Calculated properties

## gas-phase addition of SiH₄ to MoO₂I₂ to form MoH(O)(SiH₃O)I₂
ωB97X-D3(BJ) results
Hirshfeld charge of the molybdenum atom in the product: 0.71 e
Hirshfeld charge of the silicon atom in the product: 0.38 e

## the gas-phase addition MoOF4 + H2O → Mo(OH)2F4
ωB97X-D3(BJ) results
Hirshfeld charge of the molybdenum atom in the product: 1.09 e